## rhombohedral Hg4 Mg1 S1 Se4 (space group R3m)
r2SCAN results
calculated band gap: 0.00 eV

## trigonal Mo3 S2 Te6 Ti1 (space group P3m1), pressurized to 1.5 GPa
LDA results
calculated band gap: 0.00 eV

## hexagonal Ge1 Se2 Ta1 (space group P6_3/mmc)
PBEsol results
calculated band gap: 0.00 eV

## Ga2Al5P4As3 (space group R3m), on the lattice of In2Al5P4As3
HSE06 results
calculated band gap: 1.98 eV

## triclinic C18H12Br4 (space group P-1), (001) biaxial strain, ε_∥ = +2.4%, ε_⊥ = 0
HSE06+D3 results
calculated band gap: 2.25 eV

## orthorhombic Co2 Ni1 Pt1 (space group Amm2), (100) in-plane biaxial strain of -4.5%
PBEsol+DMFT results
calculated band gap: 0.00 eV

## orthorhombic C2 Cl4 N3 P1 (space group Cmcm), under uniaxial strain of -3% in the [001] direction
mTASK results
calculated band gap: 4.87 eV

## tetragonal Cu4 Fe1 S5 (space group I-4)
PBEsol results
calculated band gap: 0.00 eV

## rhombohedral La2 O6 Sr1 Ta1 (space group R-3), in the unit cell of SrLa2RuO6
r2SCAN results
calculated band gap: 0.00 eV

## monoclinic Cl5 Mn1 Sc1 (space group C2/c)
PBEsol results
calculated band gap: 2.16 eV

## trigonal As4 B3 Ga3 Sb2 (space group P3m1), (0001) in-plane biaxial strain of -1.2%
PBEsol results
calculated band gap: 0.00 eV

## tetragonal Li5 O1 P1 (space group P4/mmm)
HSE06 results
calculated band gap: 1.26 eV

## monoclinic Hg2 Se3 Te2 Zn3 (space group Cm)
LDA results
calculated band gap: 0.00 eV

## monoclinic In1 Nb1 S3 (space group P2_1/m)
MS0 results
calculated band gap: 0.00 eV

## monoclinic B1 N6 Sc4 Y1 (space group P2/m)
HSE06 results
calculated band gap: 1.27 eV

## monoclinic Al1 Cu1 Pt2 (space group P2/m)
AM05 results
calculated band gap: 0.00 eV